Calculations on orthorhombic Ag1 Cu1 Mo1 Te4 [P222] with r²SCANh (remark: doubtful: it includes the strain energy of another functional's geometry) yield a mixing energy relative to Cu₂MoTe₄ and Ag₂MoTe₄ in the P4̄2m structure of -2.278 meV per atom.